{"formula": "ScInF6", "sg": "#148", "xc": "PET-OMat-S (machine-learned potential)", "mixing enthalpy with respect to R-3c InF3 and R-3c ScF3 [meV per atom]": 1.948}